Calculated properties

KMg4PAs2 [P4/mmm], at 3 GPa
functional: HSE
calculated band gap: 1.58 eV

Ta2ZnC [R-3m]
functional: HSE
calculated band gap: 0.00 eV